Simulation summary

NaCuO in I4/mmm | DFT (r2SCAN) | wavenumber of the most intense infrared band: 605 1/cm | band strength A of the most intense IR absorption: 383 km/mol | total IR intensity: 616 km/mol | highest polar LO phonon frequency: 645 1/cm
Mg14NiAlO16 in Pmmm | r2SCAN+U and HSE06 | wavenumber of the most intense infrared band: 434 1/cm | band strength A of the most intense IR absorption: 3749 km/mol | total IR intensity: 19568 km/mol | highest polar LO phonon frequency: 797 1/cm
Ba3CoMn2O9 in C2/m | r2SCAN+U and PBEsol+U | wavenumber of the most intense infrared band: 386 1/cm | band strength A of the most intense IR absorption: 2910 km/mol | total IR intensity: 15606 km/mol | highest polar LO phonon frequency: 726 1/cm
Sr2TiSnO6 in C2/m | DFT (r2SCAN) | wavenumber of the most intense infrared band: 261 1/cm | band strength A of the most intense IR absorption: 2180 km/mol | total IR intensity: 12321 km/mol | highest polar LO phonon frequency: 762 1/cm
suolunite (Ca2Si2O5(OH)2·H2O) | DFT (r2SCAN) | wavenumber of the most intense infrared band: 2798 1/cm | band strength A of the most intense IR absorption: 2464 km/mol | total IR intensity: 16840 km/mol | highest polar LO phonon frequency: 3276 1/cm
Bi2MgTiO6 in P1 | DFT (r2SCAN) | wavenumber of the most intense infrared band: 658 1/cm | band strength A of the most intense IR absorption: 1300 km/mol | total IR intensity: 9790 km/mol | highest polar LO phonon frequency: 800 1/cm
RhPS in P2_13 | DFT (r2SCAN) | wavenumber of the most intense infrared band: 381 1/cm | band strength A of the most intense IR absorption: 410 km/mol | total IR intensity: 975 km/mol | highest polar LO phonon frequency: 473 1/cm
BaCu2SnSeS3 in P1 | r2SCAN+rVV10 and r2SCAN | wavenumber of the most intense infrared band: 299 1/cm | band strength A of the most intense IR absorption: 258 km/mol | total IR intensity: 1433 km/mol | highest polar LO phonon frequency: 375 1/cm
ScHfWO6 in P42nm | r2SCAN+U and HSE06 | wavenumber of the most intense infrared band: 499 1/cm | band strength A of the most intense IR absorption: 3855 km/mol | total IR intensity: 13106 km/mol | highest polar LO phonon frequency: 801 1/cm
Ca3Si2As4 in P2_1/c | DFT (r2SCAN) | wavenumber of the most intense infrared band: 187 1/cm | band strength A of the most intense IR absorption: 545 km/mol | total IR intensity: 3217 km/mol | highest polar LO phonon frequency: 492 1/cm
Sr3Al2As4 in C2/c | r2SCAN+rVV10 and r2SCAN | wavenumber of the most intense infrared band: 302 1/cm | band strength A of the most intense IR absorption: 647 km/mol | total IR intensity: 3060 km/mol | highest polar LO phonon frequency: 351 1/cm
Sr3AsN in Pnma | r2SCAN+rVV10 and r2SCAN | wavenumber of the most intense infrared band: 265 1/cm | band strength A of the most intense IR absorption: 1071 km/mol | total IR intensity: 4077 km/mol | highest polar LO phonon frequency: 432 1/cm
Sr6Ru3O14 in P3 | PBEsol+U | wavenumber of the most intense infrared band: 515 1/cm | band strength A of the most intense IR absorption: 2796 km/mol | total IR intensity: 14446 km/mol | highest polar LO phonon frequency: 796 1/cm
2H-LaBr2 in P63/mmc | r2SCAN+rVV10 and HSE06 | wavenumber of the most intense infrared band: 130 1/cm | band strength A of the most intense IR absorption: 178 km/mol | total IR intensity: 216 km/mol | highest polar LO phonon frequency: 196 1/cm
Nd2Be2SiO7 in P-421m | DFT (r2SCAN) | wavenumber of the most intense infrared band: 937 1/cm | band strength A of the most intense IR absorption: 1978 km/mol | total IR intensity: 9923 km/mol | highest polar LO phonon frequency: 1075 1/cm
CsCuO2 in Cmcm | DFT (r2SCAN) | wavenumber of the most intense infrared band: 612 1/cm | band strength A of the most intense IR absorption: 1207 km/mol | total IR intensity: 1520 km/mol | highest polar LO phonon frequency: 710 1/cm
BaYAgS3 in Cmcm | DFT (r2SCAN) | wavenumber of the most intense infrared band: 161 1/cm | band strength A of the most intense IR absorption: 763 km/mol | total IR intensity: 2265 km/mol | highest polar LO phonon frequency: 295 1/cm
LiCu2O2 in Pnma | r2SCAN and HSE06 | wavenumber of the most intense infrared band: 430 1/cm | band strength A of the most intense IR absorption: 741 km/mol | total IR intensity: 2270 km/mol | highest polar LO phonon frequency: 654 1/cm
LiMn(SO4)(OH) in P2_1/c | r2SCAN+U and HSE06 | wavenumber of the most intense infrared band: 1106 1/cm | band strength A of the most intense IR absorption: 811 km/mol | total IR intensity: 5256 km/mol | highest polar LO phonon frequency: 3590 1/cm
AlMo4S8 in F-43m | r2SCAN and HSE06 | wavenumber of the most intense infrared band: 437 1/cm | band strength A of the most intense IR absorption: 977 km/mol | total IR intensity: 1527 km/mol | highest polar LO phonon frequency: 469 1/cm
C12H6MnN2O4 in C2/c | r2SCAN+rVV10 and HSE06 | wavenumber of the most intense infrared band: 1576 1/cm | band strength A of the most intense IR absorption: 1543 km/mol | total IR intensity: 6049 km/mol | highest polar LO phonon frequency: 3209 1/cm
BaNiF4 in Cmc2_1 | r2SCAN+U and HSE06 | wavenumber of the most intense infrared band: 230 1/cm | band strength A of the most intense IR absorption: 301 km/mol | total IR intensity: 1299 km/mol | highest polar LO phonon frequency: 524 1/cm
MgZrN2 in I4_1/amd | DFT (r2SCAN) | wavenumber of the most intense infrared band: 221 1/cm | band strength A of the most intense IR absorption: 3244 km/mol | total IR intensity: 8410 km/mol | highest polar LO phonon frequency: 717 1/cm
SrCaHf2O6 in Pmc2_1 | DFT (r2SCAN) | wavenumber of the most intense infrared band: 226 1/cm | band strength A of the most intense IR absorption: 1600 km/mol | total IR intensity: 10903 km/mol | highest polar LO phonon frequency: 778 1/cm